Calculated properties

| compound | space group | case | method | remark | κL at 200 K [W/m-K] | κL at 400 K [W/m-K] | κL at 600 K [W/m-K] |
|---|---|---|---|---|---|---|---|
| bixbyite In2O3 | - | Ca_In defect, indium site of C2 point symmetry, charge q = +1, scattering from mobile carriers omitted, [defect] = 1 × 10²⁶ m⁻³ | PBEsol (partly with r²SCAN force constants) + T-matrix and Boltzmann transport | the same calculation in r2SCAN missed its lab check on dopants that give free carriers; the defect's scattering is probably a little low | 16.5 | 8.08 | 5.59 |
| 4H-SiC | - | W_Si defect, 4H polytype, quasi-cubic silicon site, q = +1, 1 unpaired spin, without phonon-carrier scattering, defect density 1e20 cm⁻³, orientation-averaged | PBEsol (partly with r²SCAN force constants) + T-matrix and Boltzmann transport | the same calculation in r2SCAN missed its lab check on dopants that give free carriers; the defect's scattering is probably a little low; leaves out scattering by the defect's spin or reorientation; rough, as its electronic state depends on the k-points; the force constants are rough; sensitive to a small gap between the defect's levels | 113 | 77.7 | 60.1 |
| wurtzite GaN | P63mc | Re on Ga's site, charge +2, 2 unpaired electrons, no free-carrier scattering, 1e20 defects/cm³, averaged over directions | PBEsol (partly with r²SCAN force constants) + T-matrix and Boltzmann transport | the same calculation in r2SCAN missed its lab check on dopants that give free carriers; the defect's scattering is probably a little low; leaves out scattering by the defect's spin or reorientation; from a small supercell, whose images affect the defect strongly | 117 | 67.0 | 49.6 |
| ZnInGaO4 | No. 160 | Ce_Ga defect, ordered structure, charge state +1, phonon-carrier scattering neglected, defect concentration 1×10²⁰ cm⁻³, directionally averaged | PBEsol (partly with r²SCAN force constants) + T-matrix and Boltzmann transport | the same calculation in r2SCAN missed its lab check on dopants that give free carriers; the defect's scattering is probably a little low; the real, disordered material conducts heat much less well | 29.1 | 13.4 | 8.84 |
| beta-Si3N4 | P63/m | Se on N's site, 2c (on the threefold axis) N site, charge -1, no free-carrier scattering, 1e20 defects/cm³, averaged over directions | PBEsol (partly with r²SCAN force constants) + T-matrix and Boltzmann transport | the same calculation in r2SCAN missed its lab check on dopants that give free carriers; the defect's scattering is probably a little low; may not be converged in the phonon mesh; this method makes the pure crystal's conductivity far too high | 83.2 | 49.6 | 36.7 |
| ZnTe | F-43m | vacancy on Zn's site, charge -2, no free-carrier scattering, 1e20 defects/cm³ | r²SCAN + T-matrix and Boltzmann transport | this method missed its lab check on dopants that give free carriers; the defect's scattering is probably a little low; a lower structure may have been missed; this charge state may not be the stable one | 13.6 | 8.07 | 5.59 |
| cassiterite (SnO2) | - | S_O defect, charge state 0, defect concentration 1×10²⁰ cm⁻³, orientational average | r²SCAN + T-matrix and Boltzmann transport | this method missed its lab check | 54.1 | 27.1 | 18.1 |